First-principles data

At the r²SCAN level, LiCa4B3N6 [Im-3m] shows a VB1–VB2 splitting of 0.00 eV.
At the r²SCAN level, YSb5O12 [R-3m] shows a VB1–VB2 splitting of 0.05 eV.
At the r2SCAN+rVV10 level, Tl3La2NdSe6 [C2/m] shows a VB1–VB2 splitting of 0.99 eV.
According to r²SCAN, Bi2Ge3S6 [C2/m] has a VB1–VB2 splitting of 0.12 eV.
According to r²SCAN, Sr2YInS5 [Cmc2_1] has a VB1–VB2 splitting of 0.02 eV.
According to r2SCAN+rVV10, C13H12F3N5 [P-1] has a VB1–VB2 splitting of 0.20 eV.
At the r2SCAN+rVV10 level, Cs2PrErSe4 [P2/m] shows a VB1–VB2 splitting of 0.00 eV.
According to r2SCAN+rVV10, Cs3KAu2Bi2 [Pm] has a VB1–VB2 splitting of 0.49 eV.